Crystal & System & Theory & Remark & Final-state (screening) part of the Ga 2p shift (relative to the same atom without the defect) [eV] \\
\hline
Si$_3$N$_4$ on the polar planes of GaN & Ga atom (bonded to 3 N at 1.92 to 1.98 Å; 1.8 Å from the defect's centre; 0.8 Å into the GaN from the interface at the Ga face (0001) of GaN) at an N vacancy (charge 0; spin moment 1 μB; 1.4 Å into the GaN from the interface at the Ga face (0001) of GaN) in a stack & PBEsol ΔSCF on HSE06 geometries & atoms' shifts narrowly missed their lab check; one small model of the interface; includes a move of the unpaired electrons, which photoemission may not show & -0.49 \\